{"formula": "rhombohedral LaCuO3", "sg": "R-3c", "xc": "v2-sregTM", "density of electronic states g(E) within roughly 0.2 eV on either side of the Fermi level [states/eV per atom]": 0.261}